PBEsol predicts that ordered ZnS0.5Se0.5 (#156) (+2% biaxial strain in the (0001) plane) has a calculated bandgap energy of 1.38 eV.
GFN1-xTB (tight binding) predicts that ordered Ga0.8Al0.2As (#119) has a softest optical mode frequency at q = 0 (negative if unstable) of 49.17 cm⁻¹.